| crystal | case | method | remark | Gibbs free energy of the products relative to the reactants at 200 °C and 1 bar [kJ mol⁻¹] | Gibbs free energy of the products relative to the reactants at 300 °C and 1 bar [kJ mol⁻¹] | Gibbs free energy of the products relative to the reactants at 400 °C and 1 bar [kJ mol⁻¹] |
|---|---|---|---|---|---|---|
| gas-phase reaction Hf(CH3O)3Cp + SiH3NHSiH3 → Hf(N(SiH3)2)(CH3O)2Cp + CH3OH | second reactant: a molecular model of an imide bridge; surface modeled: silicon nitride | ωB97M-V//ωB97X-D3(BJ) | not checked against measurements | 45.2 | 46.7 | 48.2 |